With transition-state theory on r2SCAN+rVV10, we obtain for the reaction Ru(tmm)(CO)3 → Ru(tmm)(CO)2* + CO (Ru(tmm)(CO)3 = tricarbonyl(trimethylenemethane)ruthenium) at a full inhibitor layer of benzoic acid (bound by PhCOOH + OH* → C7H5O2* + H2O; 0.7 per nm²) on methylated amorphous SiO2 (a model of SiOCH), with 2.8 Si-CH3 and 1.4 OH per nm² (1.45 nm² cell, gas at 10 Pa) (remark: not checked against measurements; one patch of a glass that a learned potential made; the slab may have a lower form; with estimated vibrations) a log10 of the site-normalized net reaction rate in s⁻¹ at 150 °C, with competing channels neglected of -14.5, a log10 of the site-normalized net reaction rate in s⁻¹ at 250 °C, with competing channels neglected of -11.8 and a log10 of the site-normalized net reaction rate in s⁻¹ at 350 °C, with competing channels neglected of -10.0.